Gd3CoAl3Si2 (space group P-62m), (10-10) surface; DFT (r2SCAN); WF: 3.06 eV
(10$\bar{1}$3)-oriented Zr$_4$Al$_3$ surface (space group P6/mmm, #191); DFT (r2SCAN); WF: 3.88 eV
Sc5HfC4 (space group C2/m), (001) surface; r2SCAN+rVV10; WF: 2.98 eV
niobium diarsenide (NbAs$_2$) (space group C2/m, #12), (10$\bar{1}$) face; DFT (r2SCAN); WF: 5.11 eV